Computed values

According to r²SCAN, the Ge_C defect (next to 3 Si and 1 Ti) in NbTi2SiC4 (P3m1) (1/16 substitution) has a DOS within ~0.4 eV of EF of 0.322 states/eV per atom.

According to AM05, CaRh4P3 (P4/mmm) has a DOS within ~0.4 eV of EF of 0.379 states/eV per atom.

According to GGA-PBEsol, Br substituting for F (6-fold site) in Rb2PdF5 (P4/mmm) (1 in 20) has a DOS within ~0.4 eV of EF of 0.069 states/eV per atom.

According to r2SCAN+SOC, the neutral V_Ga defect (next to 2 Ga, 6 Zn and 4 Zr) in Zr2Zn3Ga3 (Pmmm) (32 atoms per supercell) has a DOS within ~0.4 eV of EF of 0.312 states/eV per atom.